Simulation summary

Li3PmSm2Te6 in C2/m | r²SCAN+rVV10 shifted to the HSE06 gap | refractive index at long wavelengths: 2.80 | electronic permittivity: 7.84 | refractive index at 589 nm: 3.26 | birefringence at long wavelengths: 0.123 | birefringence at 589 nm: 0.244 | onset of direct absorption at 1 per μm: 2.62 eV
Ba3Mn2TiO9 in P6_3/mmc | r²SCAN+U shifted to the HSE06 gap | refractive index at long wavelengths: 2.31 | electronic permittivity: 5.34 | refractive index at 589 nm: 2.42 | birefringence at long wavelengths: 0.071 | birefringence at 589 nm: 0.088 | Abbe number: 15
Ca3ZnO4 in Pmn2_1 | r²SCAN shifted to the HSE06 gap | refractive index at long wavelengths: 1.79 | electronic permittivity: 3.22 | refractive index at 589 nm: 1.83 | birefringence at long wavelengths: 0.023 | birefringence at 589 nm: 0.024 | Abbe number: 33
Y3Mg2TiS8 in R-3m | r²SCAN shifted to the HSE06 gap | refractive index at long wavelengths: 2.23 | electronic permittivity: 4.97 | refractive index at 589 nm: 2.41 | birefringence at long wavelengths: 0.059 | birefringence at 589 nm: 0.159 | onset of direct absorption at 1 per μm: 2.36 eV
CoMnCr4S8 in F-43m | r²SCAN shifted to the HSE06 gap | refractive index at long wavelengths: 2.87 | electronic permittivity: 8.22 | refractive index at 589 nm: 3.44 | onset of direct absorption at 1 per μm: 2.31 eV | computed onset above band gap: 0.34 eV | onset of direct absorption at 10 per μm: 2.40 eV
NaRhSi2O6 in C2/c | r²SCAN shifted to the HSE06 gap | refractive index at long wavelengths: 1.85 | electronic permittivity: 3.41 | refractive index at 589 nm: 1.89 | birefringence at long wavelengths: 0.012 | birefringence at 589 nm: 0.015 | Abbe number: 30
PbHF3 in P21/m | r²SCAN shifted to the HSE06 gap + spin-orbit coupling | refractive index at long wavelengths: 1.76 | electronic permittivity: 3.09 | refractive index at 589 nm: 1.79 | birefringence at long wavelengths: 0.060 | birefringence at 589 nm: 0.063 | Abbe number: 37
NpGe2F8 in C2/m | r²SCAN+rVV10 shifted to the HSE06 gap | refractive index at long wavelengths: 1.72 | electronic permittivity: 2.94 | refractive index at 589 nm: 1.75 | birefringence at long wavelengths: 0.029 | birefringence at 589 nm: 0.030 | Abbe number: 28